* OH-terminated amorphous SiO2 (4.1 OH nm⁻²), full inhibitor layer of hexafluoroacetylacetone (enol) (bound by Hhfac + OH* → C5HO2F6* + H2O), supercell area 1.45 nm², surface density 2.8 molecules per nm²: r²SCAN+rVV10 (remark: this method missed its lab check on layers' densities and losses; one patch of a glass that a learned potential made; the full layer is unfavourable at 200 °C and 100 Pa; the slab has a lower form; this layer may not form) mean reaction energy per molecule 0.23 eV, reaction energy of putting back the most weakly held molecule 0.46 eV
* Al0.67Sc0.33N:In (4.17 cat%), layered hexagonal structure with the layers fixed flat, fully relaxed, single Al30Sc16In2N48 SQS: r²SCAN (remark: not checked against measurements) lattice constant a 3.451 Å, lattice constant c 4.324 Å
* hcp Ru(0001) / D513 Cu2Al3(11-20) junction, written bottom/top, 11:2 surface unit cells matched, mismatch strain up to 2%, each crystal twisted by 1° from the previous one (close-packed rows): LAK + Landauer transport (remark: the same calculation in r2SCAN missed its lab check on sharp joins of pure metals; an idealized interface) specific resistance 3.26 fΩ m², mean electron reflection probability (incident from the lower Ru) 86.8 %, mean electron reflection probability (incident from the upper Cu2Al3) 58.6 %, Landauer conductance per area 0.2232 ×10¹⁵ S/m²
* amorphous InGaZnO4, O atom (bonded to 2 In, 1 Ga and 1 Zn; 3.46 Å from the defect) at an O vacancy holding one H (charge -1; as H on metal; the missing O was bonded to 2 In, 1 Ga and 1 Zn; nearest metals In at 1.6 Å, In at 2.0 Å, Zn at 2.2 Å, Ga at 3.3 Å and Ga at 3.4 Å): HSE06 on r²SCAN geometries (remark: such values missed their lab check; a learned potential made the glass; metals trap two of the electrons, and in HSE06 such forms are almost never as stable as charge +1) quadrupole coupling C_Q of ¹⁷O -2.35 MHz